Calculated properties

- an O vacancy near the interface of GeO2 on Ge(001), 2.5 Å into the amorphous GeO2 from interface 2, at a site bonded to 2 Ge: hybrid DFT (HSE06) (remark: one site in one model; one charge is only metastable; not converged with the cell's size; this method missed its lab check; includes rebonding) vertical level above valence band of Ge (charge +1 to 0) 0.89 eV, relaxation energy after the vertical transition (charge +1 to 0) 1.56 eV, mass-weighted displacement ΔQ between the charge states (+1/0) 23.0 amu^½ Å
- Ge dangling bond back-bonded to three Ge atoms near the Al₂O₃/Ge(001) interface, 0.5 Å into the Ge from interface 2, the lower (001) face of Ge against Al2O3: hybrid DFT (HSE06) (remark: one site in one model; one charge is only metastable; this method failed its lab check on Si and SiC) vertical level above valence band of Ge (charge +1 to 0) -0.01 eV, relaxation energy after the vertical transition (charge +1 to 0) 0.31 eV, mass-weighted displacement ΔQ between the charge states (+1/0) 4.2 amu^½ Å
- Ge dangling bond back-bonded to three Ge atoms near the HfO₂/Ge(001) interface, 0.6 Å into the Ge from interface 2, the lower (001) face of Ge against HfO2: hybrid DFT (HSE06) (remark: one site in one model; one charge is only metastable; this method failed its lab check on Si and SiC) vertical level above valence band of Ge (charge +1 to 0) 0.14 eV, relaxation energy after the vertical transition (charge +1 to 0) 0.42 eV, mass-weighted displacement ΔQ between the charge states (+1/0) 5.0 amu^½ Å